Calculated properties

Task: estimate the DFT-PBEsol result for Gd₃GaO (space group Pm3̄m) (-3.6% axial strain in the [001] direction) (remark: not the ground state).
Answer: lowest zone-centre optic mode frequency (negative when imaginary) 91.30 cm^-1

Q: What does PBE0 give for SrYAuSTe₂ (space group Cmcm)?
A: The computed energy gap is 2.05 eV.

Q: What does DFT-PBEsol give for TiNbCN (space group P21/m)?
A: The volume is 10.2 Å^3/atom.

Q: What does optB88-vdW give for ordered MnGeS₀.₅Te₁.₅ (space group R3m) (remark: not the ground state; doubtful)?
A: The DOS within ~0.2 eV of EF is 0.270 states/eV per atom.